DFT results

FeCoIr2 (P4/mmm)
functional: r2SCAN
3d-projected electron count per Fe site in the occupied bands: 6.5
occupied Fe 3d band center relative to the Fermi level: -3.61 eV
3d-projected electron count per Co site in the occupied bands: 7.6
occupied Co 3d band center relative to the Fermi level: -3.02 eV
5d-projected electron count per Ir site in the occupied bands: 8.1
occupied Ir 5d band center relative to the Fermi level: -3.36 eV

RbAcF4 (P4/mmm)
functional: r2SCAN
distance to the convex hull: 21 meV/atom
atomization energy per atom: 5.31 eV atom⁻¹
density: 5.49 g cm⁻³
heat of formation with spin-orbit effects included: -4.011 eV atom⁻¹

Sr2MgNi4Ge3 (strontium magnesium nickel germanide) (P-4m2, no. 115)
functional: r2SCAN
reflectance at 450 nm: 44 %
reflectance at 550 nm: 54 %
reflectance at 633 nm: 62 %
reflectance at 650 nm: 62 %

Rb2CuCrS4 (rubidium copper chromium sulfide) (Fddd, no. 70)
functional: r2SCAN+rVV10
magnitude of CQ(Cu): 16.0 MHz
Cu NQR frequency ν_NQR (highest line): 8.04 MHz
electric field gradient Vzz at Cr: -1.41 ×10²¹ V/m²
η of the EFG at Cr: 0.61
magnitude of CQ(Cr): 5.12 MHz
Cr NQR frequency ν_NQR (highest line): 2.71 MHz